Computed values

With r2SCAN meta-GGA, we obtain for TaN in P-62m (ε-phase structure, in tension along [10-10], other stresses relaxed) an E_strain at tensile strain ε = 15% of 278.5 meV/atom, an E_strain at tensile strain ε = 17.5% of 358.7 meV/atom, an E_strain at tensile strain ε = 20% of 441.7 meV/atom, an E_strain at tensile strain ε = 22.5% of 523.8 meV/atom and an E_strain at tensile strain ε = 25% of 596.8 meV/atom.
With ωB97M-V//ωB97X-D3(BJ), we obtain for the gas-phase abstraction Ir(acac)(CO)2 + O → Ir(CH3C(O)CHC(CH2)O)(CO)2 + OH (acac: acetylacetonate) (remark: this method missed its lab check on transition metals' reaction enthalpies) a ΔH of reaction at 298 K of -34.8 kJ mol⁻¹, a Gibbs free energy change for the reaction at 100 °C and 1 bar of -44.3 kJ mol⁻¹, a Gibbs free energy change for the reaction at 200 °C and 1 bar of -47.3 kJ mol⁻¹, a Gibbs free energy change for the reaction at 300 °C and 1 bar of -50.5 kJ mol⁻¹ and a Gibbs free energy change for the reaction at 400 °C and 1 bar of -53.8 kJ mol⁻¹.